In2Ga2N3Sb (space group P3m1) | rev-vdW-DF2 | D(E) averaged from about 0.2 eV below to about 0.2 eV above E_F 0.164 states/eV per atom
IrO4Sn (space group Cmmm), +3% biaxial (100) strain at constant perpendicular cell length | DFT (PBE) | D(E) averaged from about 0.2 eV below to about 0.2 eV above E_F 0.474 states/eV per atom | spin polarization near the Fermi level -12.73 % | maximum site-projected spin moment 0.357 Bohr magnetons | strain energy E_s 32.27 meV/atom | mean in-plane stress σ_∥ (positive = tensile) 13.67 GPa
CaO3Ta (space group Pm-3m), uniaxially strained by +1.5% along [110] | DFT (PBEsol) | D(E) averaged from about 0.2 eV below to about 0.2 eV above E_F 0.227 states/eV per atom | strain energy E_s 0.735 meV/atom | tension-positive uniaxial stress 1.318 GPa
AsCoO2Sr (space group P4/mmm) | DFT-LDA | D(E) averaged from about 0.2 eV below to about 0.2 eV above E_F 1.088 states/eV per atom | spin polarization near the Fermi level -49.72 % | maximum site-projected spin moment 1.341 Bohr magnetons
Al5Cu2NiRh2 (space group C2/m), uniaxially strained by -0.8% along [010] | DFT (PBEsol) | D(E) averaged from about 0.2 eV below to about 0.2 eV above E_F 0.310 states/eV per atom | strain energy E_s 0.620 meV/atom | tension-positive uniaxial stress -1.759 GPa
SiTiV (space group F-43m) | DFT (PBE) | D(E) averaged from about 0.2 eV below to about 0.2 eV above E_F 1.065 states/eV per atom | average v_F 3.273 10⁵ m/s | spin polarization near the Fermi level -24.78 % | maximum site-projected spin moment 2.288 Bohr magnetons
CSi9 (space group I-4m2) | vdW-DF-cx (remark: doubtful) | D(E) averaged from about 0.2 eV below to about 0.2 eV above E_F 0.039 states/eV per atom
HfSe2Te2Zr (space group P2/m), uniaxially strained by +2.4% along [001] | vdW-DF-cx | D(E) averaged from about 0.2 eV below to about 0.2 eV above E_F 0.151 states/eV per atom
Ag2CdTl (space group Pmm2) | DFT-LDA | D(E) averaged from about 0.2 eV below to about 0.2 eV above E_F 0.304 states/eV per atom | average v_F 10.04 10⁵ m/s
InPPt2Y (space group P4/nmm), 15 GPa | DFT (PBEsol) | D(E) averaged from about 0.2 eV below to about 0.2 eV above E_F 0.511 states/eV per atom
C2TaW (space group R-3m), uniaxially strained by +2.4% along [1-100] | rev-vdW-DF2 (remark: doubtful: the k-mesh, or the interpolation on it, may be too coarse) | D(E) averaged from about 0.2 eV below to about 0.2 eV above E_F 0.390 states/eV per atom
Ni6PbSb (space group P4/mmm) | DFT (PBEsol) | D(E) averaged from about 0.2 eV below to about 0.2 eV above E_F 0.567 states/eV per atom